Computed values

gaseous Hf(NEt2)3, name: tris(diethylamido)hafnium / r2SCAN-D4//ωB97X-D3(BJ) (remark: not checked against measurements; more diffuse functions might bind the anion more) / AEA: -0.01 eV / vertical detachment energy (VDE) of the anion: 0.03 eV
gaseous HfCp2(OH), name: bis(cyclopentadienyl)(hydroxo)hafnium / ωB97M-V//ωB97X-D3(BJ) (remark: not checked against measurements; more diffuse functions might bind the anion more; the ion is at best metastable) / AEA: -0.05 eV / vertical detachment energy (VDE) of the anion: 0.07 eV
gaseous SnMe2(NHtBu), name: (tert-butylamido)dimethyltin / ωB97M-V//ωB97X-D3(BJ) (remark: not checked against measurements) / AEA: 1.71 eV
gaseous MgMe2, name: dimethylmagnesium / B2GP-PLYP-D3(BJ)//ωB97X-D3(BJ) (remark: not checked against measurements; the ion is at best metastable) / AEA: 0.02 eV / vertical detachment energy (VDE) of the anion: 0.39 eV
gaseous CrOI2, name: diiodooxochromium / ωB97M-V//ωB97X-D3(BJ) (remark: not checked against measurements) / AEA: 3.38 eV
gaseous SiF(OEt), name: ethoxofluorosilicon / ωB97M-V//ωB97X-D3(BJ) (remark: not checked against measurements; the ion is at best metastable) / AEA: -0.11 eV / vertical detachment energy (VDE) of the anion: 0.23 eV
gaseous Hf(NMe2)2, name: bis(dimethylamido)hafnium / PBE0-D3(BJ)//ωB97X-D3(BJ) (remark: not checked against measurements; more diffuse functions might bind the anion more; the ion is at best metastable) / AEA: 0.09 eV / vertical detachment energy (VDE) of the anion: 0.25 eV
gaseous SnH3Ph, name: trihydrido(phenyl)tin / r2SCAN-D4//ωB97X-D3(BJ) (remark: not checked against measurements; the ion is at best metastable) / AEA: -0.09 eV / vertical detachment energy (VDE) of the anion: 1.34 eV
gaseous Ru(EtCp)(dmpd), name: (2,4-dimethylpentadienyl)(ethylcyclopentadienyl)ruthenium (DER) / PBE0-D3(BJ)//ωB97X-D3(BJ) (remark: not checked against measurements; the ion is at best metastable) / electron affinity (adiabatic, anion rearranged): -0.51 eV / VDE of the anion after isomerisation: 1.13 eV
gaseous TaCl3(NEtMe), name: trichloro(ethylmethylamido)tantalum / B2GP-PLYP-D3(BJ)//ωB97X-D3(BJ) (remark: not checked against measurements; a ground state's spin is unsure) / AEA: 0.97 eV / vertical detachment energy (VDE) of the anion: 1.55 eV
gaseous SiH2(NHMe2), name: (dimethylamine)dihydridosilicon / B2GP-PLYP-D3(BJ)//ωB97X-D3(BJ) (remark: not checked against measurements; the ion is at best metastable; a dipole-bound anion wouldn't show in this basis) / adiabatic EA with the anion optimized to a complex of weakly interacting fragments: -0.07 eV
gaseous CH2FBr, name: bromofluoromethane / PBE0-D3(BJ)//ωB97X-D3(BJ) (remark: not checked against measurements) / adiabatic EA with the anion optimized to a complex of weakly interacting fragments: 0.66 eV / VDE (anion optimizes to a loose complex of fragments): 3.47 eV